Calculated properties

Formula, Case, Method, Remark, ΔγGB (specific resistance change from the clean GB) [fΩ m²], Specific resistance [fΩ m²], 1 − T̄ (T̄ = mean electron transmission probability) [%], Landauer conductance per unit cross-sectional area [×10¹⁵ S/m²]
Cu in fcc Ir (at the Σ5 (001) twist GB), "substitutional (Ir replaced), solute loading 2.71 atoms per nm²", PBEsol+SOC + Landauer transport, the same calculation in r2SCAN missed its lab check on pure metals' clean boundaries; may not be converged, 0.122, 0.734, 58.5, 0.7974
fluorite CoSi2 Σ5 (310)[001] symmetric tilt grain boundary with W replacing Si, 1.12 solute atoms/nm², r²SCAN + Landauer transport, this method missed its lab check on pure metals' clean boundaries; a lower structure may exist; may not be converged, 0.090, 2.44, 66.0, 0.2702
Zn solute at the Σ9 (221)[1-10] STGB in fcc Rh, "substitutional (Rh replaced), solute loading 4.62 atoms per nm²", r²SCAN + Landauer transport, this method missed its lab check on pure metals' clean boundaries; may not be converged, 0.177, 0.581, 56.7, 0.9767
hcp Ru (11-23)[1-100] symmetrical tilt grain boundary containing Cl, "substitutional (Ru replaced), solute loading 1.21 atoms per nm²", LAK + Landauer transport, the same calculation in r2SCAN missed its lab check on pure metals' clean boundaries; may not be converged, 0.031, 0.687, 54.6, 0.7943
copper incorporated on the aluminum sublattice at the Σ5 (210) symmetric tilt grain boundary about [001] in CsCl-type RuAl, 2.51 solute atoms/nm², PBEsol + Landauer transport, the same calculation in r2SCAN missed its lab check on pure metals' clean boundaries; may not be converged, -0.1, 1.60, 68.2, 0.4264
substitutional Ru (Ni site) at the (111) twin boundary of NiSi in the MnP structure, 2.63 solute atoms/nm², LAK + Landauer transport, the same calculation in r2SCAN missed its lab check on pure metals' clean boundaries; may not be converged, -0.050, 1.57, 48.8, 0.3106
Ti at the Σ11 (332)[1-10] symmetric tilt grain boundary in fcc Al, "substituting for Al, 2.67 solute atoms per nm²", r²SCAN + Landauer transport, this method missed its lab check on pure metals' clean boundaries; may not be converged, 0.238, 0.605, 45.7, 0.7556
Ti substituting for Al at the Σ5 (210)[001] symmetric tilt grain boundary in CsCl-type NiAl, 2.73 solute atoms per nm², r²SCAN + Landauer transport, this method missed its lab check on pure metals' clean boundaries; may not be converged, 0.178, 0.996, 50.3, 0.5056
Sn at the Σ11 (332)[1-10] symmetric tilt grain boundary in bcc Mo, "substituting for Mo, 4.3 solute atoms per nm²", LAK + Landauer transport, the same calculation in r2SCAN missed its lab check on pure metals' clean boundaries; may not be converged, 0.086, 1.04, 54.7, 0.5242
Zn substituting for Al at the Σ5 (310)[001] symmetric tilt grain boundary in L12 Al3Sc, 0.95 solute atoms/nm², LAK + Landauer transport, the same calculation in r2SCAN missed its lab check on pure metals' clean boundaries; may not be converged, 0.010, 1.82, 51.2, 0.2815
substitutional P (on Si) at the (101) twin interface in Strukturbericht C54 TiSi2, "coverage of 1.24 solute atoms per nm², with c the longest axis and a the shortest", PBEsol + Landauer transport, the same calculation in r2SCAN missed its lab check on pure metals' clean boundaries; the solute hardly binds there; the solute's site lies off the boundary plane; may not be converged, 0.106, 1.08, 40.9, 0.3800
fcc Cu with H at its Σ27 (115)[1-10] symmetric tilt grain boundary, "interstitial, 1.0 solute atoms/nm²", LAK + Landauer transport, the same calculation in r2SCAN missed its lab check on pure metals' clean boundaries; may depend on the cell's size; may not be converged; the boundary changed form in its last relaxation, 0.025, 0.150, 14.4, 0.9641